{"formula": "Ge2 H2 Si5", "sg": "Cm", "xc": "r2SCAN+D4", "enthalpy of formation [eV/atom]": 0.04}
{"formula": "H1 In1 Se2", "sg": "Pna2_1", "xc": "r2SCANh", "enthalpy of formation [eV/atom]": -0.44}
{"formula": "CaSiO3", "sg": "I4/mcm", "xc": "r²SCAN", "enthalpy of formation [eV/atom]": -3.08, "measured": "CaSiO3 (wollastonite, P-1): formation enthalpy -3.379 eV/atom (298 K, derived from reaction equilibria, phase equilibrium experiments)"}
{"formula": "ScPd5Ga2", "sg": "I4/mmm", "xc": "r²SCAN", "enthalpy of formation [eV/atom]": -0.78}
{"formula": "Al2 Ir3 Li2 Ru3 Sn3 Ta5", "sg": "Imm2", "xc": "r²SCAN", "enthalpy of formation [eV/atom]": -0.59}
{"formula": "Ga2 O2 Sc1", "sg": "R-3m", "xc": "r²SCAN", "enthalpy of formation [eV/atom]": -2.09}
{"formula": "Ga1 Nb3 O13 Ti2", "sg": "P2/m", "xc": "r²SCAN", "enthalpy of formation [eV/atom]": -2.89}
{"formula": "TiTc", "sg": "Pm-3m", "xc": "PBEsol", "enthalpy of formation [eV/atom]": -0.48}
{"formula": "Ir2As", "sg": "Fm-3m", "xc": "r2SCAN+rVV10", "enthalpy of formation [eV/atom]": -0.03}
{"formula": "Cs1 Cu15 Sn16", "sg": "P-3m1", "xc": "r2SCAN+rVV10", "enthalpy of formation [eV/atom]": -0.02}
{"formula": "Ca1 O8 S2 Sr1", "sg": "P-1", "xc": "HSE06", "enthalpy of formation [eV/atom]": -2.29}
{"formula": "Ca5 O15 V4", "sg": "P1", "xc": "r²SCAN", "enthalpy of formation [eV/atom]": -2.97}
{"formula": "Ti15S28", "sg": "P312", "xc": "r2SCAN+D4", "enthalpy of formation [eV/atom]": -1.54}
{"formula": "CaAgSF", "sg": "Ibam", "xc": "r2SCAN+rVV10", "enthalpy of formation [eV/atom]": -2.27}
{"formula": "Co17 Ni12", "sg": "I-43m", "xc": "r²SCAN", "enthalpy of formation [eV/atom]": 0.08}
{"formula": "Ru2Pt3Au2", "sg": "Pnma", "xc": "r²SCAN", "enthalpy of formation [eV/atom]": 0.03}
{"formula": "La2BC", "sg": "C2/m", "xc": "r²SCAN", "enthalpy of formation [eV/atom]": -0.39}
{"formula": "GeSi9", "sg": "Pbam", "case": "no spin", "xc": "HSE06", "enthalpy of formation [eV/atom]": 0.03}
{"formula": "Ge1 O4 Sn1", "sg": "P-42_1m", "xc": "r²SCAN", "enthalpy of formation [eV/atom]": -1.80}
{"formula": "Ge8 O47 Se1 Ti16", "sg": "P1", "xc": "HSE06", "enthalpy of formation [eV/atom]": -2.62}
{"formula": "Li1 Mg7 N8 Sr3 Y1", "sg": "P3m1", "xc": "r²SCAN", "enthalpy of formation [eV/atom]": -0.92}
{"formula": "C5 Sn1 Ta6", "sg": "P-3m1", "xc": "r²SCAN", "enthalpy of formation [eV/atom]": -0.59}
{"formula": "CaCu5-type LaCo5", "sg": "P6/mmm", "xc": "r²SCAN", "enthalpy of formation [eV/atom]": 0.05}
{"formula": "As2 Hf1 Mg1", "sg": "Fd-3m", "xc": "r²SCAN", "enthalpy of formation [eV/atom]": -0.94}
{"formula": "Cs1 Te3 Y2", "sg": "P-6m2", "xc": "r2SCAN+rVV10", "enthalpy of formation [eV/atom]": -1.62}
{"formula": "Ga2 Ir15 Ni6 Pt4", "sg": "C2/m", "xc": "r²SCAN", "enthalpy of formation [eV/atom]": -0.07}
{"formula": "Gd2MgZrO6", "sg": "P21/c", "xc": "HSE06", "enthalpy of formation [eV/atom]": -3.40}
{"formula": "bixbyite In2O3", "sg": "Ia-3", "xc": "HSE06", "enthalpy of formation [eV/atom]": -1.63, "measured": "formation enthalpy -222.47 kcal/mol (298 K)"}
{"formula": "Cd2GaTaN4", "sg": "I-42m", "xc": "r²SCAN", "enthalpy of formation [eV/atom]": -0.41}
{"formula": "Hf3ZrS8", "sg": "R-3m", "xc": "r2SCAN+rVV10", "enthalpy of formation [eV/atom]": -1.79}
{"formula": "Na8HfO6", "sg": "R-3", "xc": "r²SCAN", "enthalpy of formation [eV/atom]": -1.90}
{"formula": "HfZrN2", "sg": "P63/mmc", "xc": "r²SCAN", "enthalpy of formation [eV/atom]": -1.91}